Calculated properties

one O2 molecule on free-standing monolayer 1H-MoS2 with one Mo vacancy, dissociated and chemisorbed
functional: rev-vdW-DF2 on r²SCAN+rVV10 geometries
remark: one such state, which may not be the lowest
total magnetic moment: 2 Bohr magnetons

cyclo[CCHCHCHCH] adsorbed on Ru/Si-terminated CsCl-type RuSi(110) precovered with 14.4 Si per nm², 0.97 nm² cell
functional: rev-vdW-DF2
minimum adsorbate–surface C–Si distance: 1.94 Å
r_max(C–C), adsorbate-internal bonds: 1.49 Å
C–H bond distance in the adsorbate: 1.09 Å

hafnium zirconate (Pc, no. 7), complex formed by an oxygen-site vacancy and a hydrogen interstitial (V_O–Hᵢ), on the O site with 2 Hf + 1 Zr neighbours at a mean 2.11 Å, net spin 1 μB at charge +2 and 0 μB at charge +1, in a metastable form at charge +1
functional: HSE06 hybrid DFT
remark: one charge is never the lowest (negative U); the pair isn't bound at some charges; such barriers missed their lab check, and real ones can be far lower
electron capture barrier Eb (classical, CCD, initial charge state q = +2): 0.16 eV
Marcus electron-capture barrier, q = +2: 0.10 eV

carbon adatom on a free-standing trigonal-prismatic (2H) MoTe₂ monolayer
functional: dielectric-dependent range-separated hybrid r²SCAN
remark: the same atoms are lower as another defect; a charge is only barely stable; such values missed their lab check
E(+2/+1) - E_VBM: 0.12 eV
E_CBM - E(+2/+1): 1.78 eV
position of the +2/+1 defect transition level relative to E_vac: -5.27 eV

In-Ga-Zn oxide (amorphous, 1:2:1 metal atomic ratio), O vacancy (charge +1; the missing O was bonded to 3 Ga; nearest metals Ga at 1.8 Å, Ga at 1.9 Å, Ga at 2.2 Å, Zn at 2.8 Å and Ga at 3.5 Å)
functional: r2SCAN meta-GGA
remark: not checked against measurements; a learned potential made the glass; this form is never the stable one in HSE06
rms width of the whole ESR spectrum from In, Ga and H hyperfine coupling: 105.3 mT
standard deviation of the full EPR spectrum due to In, Ga and H hyperfine splittings excluding the largest-contributing nucleus: 10.2 mT
spin participation ratio (as a fraction of a cell of about 170 atoms): 0.031

interstitial O near the interface of GeO2 on Ge(001), 1.2 Å into the Ge from interface 1, bonded to 2 Ge at charge 0, bonded to 2 Ge at charge -2
functional: HSE06 hybrid DFT
remark: one site in one model; one charge is only metastable; its rebonding leaves an atom further out short of a bond; not converged with the cell's size; its depth differs with its charge; this method missed its lab check; includes rebonding
vertical (Franck–Condon) transition level from charge state -1 to 0, above EV of Ge: -0.12 eV
reorganization energy in the final charge state, q = -1 → 0: 1.72 eV
ΔQ between the relaxed geometries of charge states 0 and -1: 20.9 amu^½ Å

P-4m2 Si₃Ge with 1.9×10²⁰ Te atoms/cm³ occupying 0.521% of the Si positions, ordered alloy, periodic array of neutral dopants, site beside 2 Si and 2 Ge, at the undoped r2SCAN lattice, site symmetry mm2, no spin-orbit coupling
functional: r2SCAN meta-GGA
remark: not checked against measurements; another form is close in energy, and other methods may prefer it
electron Fermi energy (EF − Ec) from the unperturbed host band structure at the same carrier concentration: 0.299 eV
N(EF) of the undoped host with rigid bands filled to the same electron concentration: 3.1e+21 per eV per cm³

GeSe₂ with an amorphous structure, reaction Se-Se + H2 → Se-H + H-Se of one molecule with one Se-Se bond, at one 2.35 Å bond picked as typical, with the attacked Se bonded to 1 Se and 1 Ge, and the leaving Se to 1 Se and 1 Ge at an angle of 94° to the bond
functional: transition-state theory on r²SCAN+rVV10
remark: not checked against measurements; a learned potential made the glass; other bonds change too; may be several orders of magnitude too high; no tunnelling or back reaction
log₁₀ of the elementary-step rate constant in s⁻¹ once the molecule has reached the bond, at 25 °C: -17.4
lg r at 25 °C (reaction frequency r per bond in s⁻¹, gas uptake equilibrated at 1 bar): -20.3

the reaction HfH(NH2)(Cp)* → HfH(Cp)* + NH2* on HfN(100)
functional: non-spin-polarized r²SCAN+rVV10//rev-vdW-DF2
remark: the same calculation in rev-vdW-DF2 missed its lab check; these minima needn't be the lowest
forward reaction barrier relative to the local minimum directly before the TS: 1.296 eV
intrinsic reverse barrier from the local minimum adjoining the transition state on the product side: 0.397 eV

In-Ga-Zn oxide (amorphous, 5:1:3 metal atomic ratio), O atom (bonded to 3 In and 1 Zn at 2.04 to 2.21 Å), defect-free, quenched sample 5
functional: HSE06 on r²SCAN geometries
remark: such values missed their lab check; a learned potential made the glass
C_Q(¹⁷O): 2.26 MHz

additional gallium atom in the amorphous ZrO₂ matrix, charge +3, Fermi level at mid-gap, mean over cells' lowest sites
functional: PBEsol on r²SCAN geometries
remark: not checked against measurements; a learned potential made the glass
insertion energy relative to bulk Ga: -1.51 eV
solution energy relative to a free Ga atom: -4.57 eV

bare a-Al₂O₃, surface Al atom (bonded to 3 O, and to Cl of the adsorbate; 0.1 Å below the adsorbate-free surface's top heavy atom) beside reacted BCl3 (split into BCl2 (on Al and O) and Cl (on Al)), coverage 0.90 per nm²
functional: HSE06 ΔSCF on r²SCAN+rVV10 geometries
remark: its lab check passed, but had no case like this; one small patch, and a learned potential made the glass; its calibration, in a metal, may not carry over; other products may be lower
Al 2p3/2 BE (vs. E_vac of the adsorbate-free surface, one-point calibration to experiment): 80.65 eV

additional lanthanum atom in the amorphous SnO₂ matrix, charge +3, mean over cells
functional: r2SCAN meta-GGA
remark: a learned potential made the glass
Q_Bader(La) at the initial minimum of the migration path: 2.24 e
total magnetic moment in the initial state of migration: 0.0 Bohr magnetons
nearest-neighbor distance of La in the initial state of migration: 2.25 Å
initial-state strain energy of the glass matrix for migration: 4.59 eV

surface reaction N₂H₄* → NH₂NH* + H* over Ir(111) in the presence of 3.1 adsorbed acac groups per nm², 1.61 nm² cell, acac: acetylacetonate
functional: harmonic transition-state theory on optB88-vdW//rev-vdW-DF2
remark: the same calculation in rev-vdW-DF2 missed its lab check on clean surfaces' barriers; the layer rearranges into a lower form than its reference; the layer rearranges into a higher form than its reference, and a lower one may exist; the layer has a lower arrangement that the search missed; the barrier may be too high, as the path starts above the reactants' lowest state; the search may have missed a lower arrangement of the layer
log10 kb (s⁻¹ per site, unit coverages) at 300 °C: 7.9

hydroxyl-covered monoclinic HfO₂(001) with a bridging OH density of 7.6 × 10¹⁴ cm⁻², C atom (bonded to 2 H, C and S) of intact adsorbed EtSH, coverage 0.95 per nm²
functional: HSE06 ΔSCF on r²SCAN+rVV10 geometries
remark: its lab check passed, but had no case like this
C 1s BE (vs. E_vac of the adsorbate-free surface, one-point calibration to experiment): 290.96 eV

reactant adduct in the vapor-phase protolysis step Ta(CH₃)(OH)₂Cl₂ + H₂O → Ta(OH)₃Cl₂ + CH₄, singlet
functional: PW6B95-D3(BJ)//ωB97X-D3(BJ)
remark: not checked against measurements
enthalpy relative to the separated reactants at 298 K: -47.9 kJ/mol